Computed values

## SnPt<sub>5</sub>Hf (space group P4/mmm, #123)
LDA results
incompressibility: 219 GPa